Computed values

r2SCAN+U+rVV10 run on FrWCl6 (C2/c) finished: sizes of spin moments (with spin-orbit coupling, W) = 0.62 μB
r²SCAN run on Nb6VPt (Pm-3) finished: plasma frequency = 3.69 eV, rms Fermi velocity = 3.06 ×10⁵ m/s, resistivity times mean free path = 11.9 ×10⁻¹⁶ Ω m², spin polarisation of current = 20 %
r2SCAN+rVV10 run on As1 Hg1 Na1 (Fddd) finished: volume = 28 Å³ per atom
r²SCAN run on Cs2NaCo(CN)6 (P21/c) finished: quadrupole coupling size (Na) = 0.432 MHz, highest NQR line (Na) = 0.225 MHz, field gradient Vzz (Co) = -0.20 ×10²¹ V/m², field gradient's asymmetry (Co) = 0.53, quadrupole coupling size (Co) = 2.06 MHz, highest NQR line (Co) = 0.428 MHz
r²SCAN run on Ba2Pt6SiSb (C2/m) finished: colour CIELAB (L*) = 78, colour CIELAB (a*) = 0.00, colour CIELAB (b*) = 1, colour CIELAB (C*) = 1
HSE run on Ba1 Cs2 O12 P4 (I-4) finished: theoretical band gap = 7.4 eV
r²SCAN run on Co3 Mg1 P2 (C2/m) finished: net moment = 0.0 μB per atom
r2SCAN+rVV10 run on Na2 Sb1 Te4 Tm1 (P2/m) finished: energy of formation = -1.0 eV per atom
r2SCAN+rVV10 run on ordered K0.5Li1.5USe3 (C2/m) finished: net moment = 0.3 μB per atom
r²SCAN run on Co1 Ga3 Mg2 (Cmcm) finished: states at the Fermi level per eV per atom of its element (Co 3d) = 1.01, states at the Fermi level per eV per atom of its element (Ga 4s) = 0.045, states at the Fermi level per eV per atom of its element (Ga 4p) = 0.24
r2SCAN+SOC run on defect chalcopyrite HgGa2S4 (I-4) finished: valence split off energy = 0.060 eV, valence spin splitting = 0.00 meV, valence spin splitting coefficient α = 0.14 eV Å, conduction spin splitting = 0.00 meV, conduction spin splitting coefficient α = 0.05 eV Å
r²SCAN run on LaY2Ag (P4/mmm) finished: permittivity at 633 nm (ε1) = -5.6, permittivity at 633 nm (ε2) = 17
r2SCAN+rVV10 run on C12H36Cl3CrO6S6 (R-3) finished: energy above hull = 128 meV/atom, cohesive energy = 3.84 eV/atom, density = 1.59 g/cm³
r²SCAN run on Cu1 In1 Mg1 Ti1 (P4mm) finished: highest NQR line (In) = 18.1 MHz
r2SCAN+SOC run on Ag2 Al1 B1 O4 (I-4) finished: valence spin splitting = 28 meV, conduction spin splitting = 0.00 meV
r²SCAN run on F6 Ge1 Rb2 (P63mc) finished: elastic constant (C11) = 44.5 GPa, elastic constant (C12) = 18.4 GPa, elastic constant (C13) = 16.7 GPa, elastic constant (C33) = 37.4 GPa, elastic constant (C44) = 12.0 GPa